Calculated properties

DFT-PBEsol gives Cd1 Cu1 Hf1 O6 Sn1 (No. 146) (remark: doubtful: the cell and its end members may not have kept one structure) a ΔH$_{mix}$ relative to CuCdSn$_{2}$O$_{6}$ (R3) and CuCdHf$_{2}$O$_{6}$ (R3) of 17.76 meV/atom.